Ba₂TiSnO₆ (P4/mmm, tetragonal), biaxial ε∥ = -1.2%, (001) plane | PET-MAD-S 1.6 (machine-learned potential) | volume 13 Å³/atom
AuCdSn₂ (P6̄m2, hexagonal), under uniaxial strain of -1.2% in the [112̄0] direction | GGA-PBE | lattice constant c 11.55 Å | density 8.804 g/cm³ | mean distance to the nearest neighbour 2.894 Å | shortest distance from Sn to its first shell of neighbours 2.871 Å | longest distance from Sn to its first shell of neighbours 3.120 Å | mean transverse strain 0.490 %
MgBi (P6̄m2, hexagonal) | GGA-PBE | density of states within about 0.2 eV of the Fermi level 0.522 states/eV per atom | mean Fermi velocity 10.17 10⁵ m/s
Fe₄CoO₅ (I4/mmm, tetragonal) | GGA-PBEsol | volume 9 Å³/atom
Mn₃Co₃Sn₂ (Amm2, orthorhombic), (001) plane strained biaxially by -3%, remaining dimensions unchanged | LDA | magnetic moment 1.0 μB/atom
SnBeTe₂ (R3̄m, rhombohedral), under 3 GPa pressure | GGA-PBEsol | lattice constant a 3.941 Å | lattice constant c 20.70 Å | density 6.850 g/cm³ | mean distance to the nearest neighbour 2.766 Å | mean distance from the Be site to its 6 nearest neighbours 2.664 Å
cubic perovskite SrTiO₃ | HSE | computed smallest direct gap 3.618 eV [measured: smallest direct gap 3.75 eV (cubic perovskite)]
alpha-WO₃ (P4/ncc, tetragonal), biaxial ε∥ = +3.6%, (001) plane | r²SCAN (remark: doubtful) | electron effective mass 0.27 m_e [measured: unstrained WO3 (P21/c): electron mass 0.9 m_e (298 K, approximate value)]
cubic InAs (F4̄3m, cubic), biaxial ε∥ = -2%, (001) plane | PBEsol0 | computed band gap 0.3 eV [measured: unstrained InAs (F-43m): band gap 0.35 eV (bulk)]
NaCuZnO₂ (I4mm, tetragonal), under 7.5 GPa pressure | GGA-PBE | density of states within about 0.2 eV of the Fermi level 0.149 states/eV per atom
Ti3P-type Ta₃Si, under uniaxial strain of +1.6% in the [001] direction | PET-OMAD-S (machine-learned potential) | energy relative to the unstrained cell 2.582 meV/atom | uniaxial stress, positive in tension 3.146 GPa
SrRuO₃ (I4/mcm, tetragonal), under uniaxial strain of +1.2% in the [110] direction | LDA | lattice constant a 5.492 Å | lattice constant c 7.697 Å | density 6.771 g/cm³ | mean distance to the nearest neighbour 2.057 Å | shortest distance from O to its first shell of neighbours 1.924 Å | longest distance from O to its first shell of neighbours 1.985 Å [measured: unstrained SrRuO3 (orthorhombic, Pnma): density 6.484 g/cm³]
BiVC₂ (P6₃mc, hexagonal), biaxial ε∥ = -1.2%, (0001) plane | PBE+D3(BJ) (remark: without LO-TO splitting) | highest zone-center phonon 734 cm-1
Sr₂TiPbO₆ (P4/mmm, tetragonal) | GGA-PBE (remark: without LO-TO splitting) | highest zone-center phonon 727 cm-1
NiSbS₃ (C2/m, monoclinic) | rev-vdW-DF2 | density of states within about 0.2 eV of the Fermi level 0.463 states/eV per atom
Y2HfTiO7 (Cm), +1% biaxial strain in the (100) plane | GGA-PBEsol | lattice constant a 6.690 Å | lattice constant b 9.487 Å | lattice constant c 5.435 Å | density 5.060 g/cm³ | mean distance to the nearest neighbour 1.944 Å | shortest distance from Hf to its first shell of neighbours 1.954 Å